- ZrMnIr (space group Imma), (011) surface, ending in 0.25 Zr (out of Zr) over Mn2Ir: r2SCAN work function 3.77 eV
- Y-Sc compound YSc (space group Pmma, #51), (101) surface, outermost layer Sc, subsurface Y: r2SCAN work function 3.28 eV
- Ca5MgZn2 (space group I4/mcm), (110) surface, ending in Ca4Zn2 over Zn: r2SCAN work function 3.01 eV
- magnesium iridium silicide Mg3Ir3Si8 (space group F-43m, #216), (100) surface, outermost layer half a plane of Mg, subsurface 2 Si: r2SCAN work function 4.18 eV
- Ca-Au compound CaAu2 (space group Imma, #74), (001) surface, outermost layer Ca, subsurface 2 Au: r2SCAN work function 2.84 eV
- strontium magnesium indium germanide SrMg2InGe (space group I4mm, #107), (101) surface, outermost layer Sr, subsurface Mg: r2SCAN work function 2.11 eV
- Ca8In3 (space group P-1), (010) surface, ending in In over 2 Ca: r2SCAN work function 3.10 eV
- Cr2GeC MAX phase, (0001) surface, outermost layer Ge, subsurface Cr: r2SCAN work function 5.36 eV
- Mn-Ni compound Mn3Ni (space group P6_3/mmc, #194), (10-10) surface, outermost layer 2 Mn, subsurface MnNi: r2SCAN work function 4.31 eV
- calcium gold aluminum silicide CaAu4Al8Si (space group P4mm, #99), (103) surface, outermost layer half a plane of Al, subsurface Al, Al and Si: r2SCAN work function 4.27 eV
- tungsten boride W2B (space group I4/mcm, #140), (110) surface, outermost layer half a plane of W, subsurface 2 B: r2SCAN work function 4.08 eV
- La-Cr-Al compound LaCr2Al20 (space group Fd-3m, #227), (111) surface, outermost layer La, subsurface 3 Al: r2SCAN work function 3.58 eV
- DyMo6S8 (space group R-3), (10-11) surface, ending in half a plane of Dy over S: r2SCAN work function 4.81 eV
- calcium iron oxide Ca4Fe9O17 (space group C2, #5), (100) surface, outermost layer 2 O, subsurface Ca: r2SCAN work function 4.43 eV
- scandium indium sulfide Sc6InS4 (space group Cmcm, #63), (001) surface, outermost layer half a plane of Sc, subsurface S: r2SCAN work function 2.25 eV
- Ti-Nb-Fe compound TiNbFe4 (space group F-43m, #216), (110) surface, outermost layer TiNbFe2, subsurface 2 Fe: r2SCAN work function 4.12 eV
- Zn-Al compound Zn5Al3 (space group Cmmm, #65), (110) surface, outermost layer ZnAl, subsurface ZnAl and ZnAl: r2SCAN work function 4.15 eV
- HfNb2C3 (space group P-3m1), (10-12) surface, ending in HfNb2C3 over HfNb2C3: r2SCAN work function 3.50 eV
- Y11In6Ge4 (space group I4/mmm), (101) surface, ending in 2 In over Y: r2SCAN work function 3.57 eV
- strontium ruthenium oxide Sr7Ru6O21 (space group R3, #146), (01-12) surface, outermost layer SrO (out of SrO2), subsurface O (out of SrO2) and Ru: r2SCAN work function 3.77 eV
- A15-type V3Ge, (100) surface, outermost layer half a plane of V, subsurface V2Ge: r2SCAN work function 3.83 eV
- L12 Rh3Zr (space group Pm-3m, #221), (111) surface, outermost layer Rh3Zr, subsurface Rh3Zr: r2SCAN work function 4.44 eV
- rock-salt YBi (space group Fm-3m), (111) surface, ending in half a plane of Y over Bi: r²SCAN+rVV10 work function 2.39 eV
- Mg-In-Sn compound MgIn2Sn (space group P4mm, #99), (101) surface, outermost layer Sn, subsurface Mg: r2SCAN work function 4.00 eV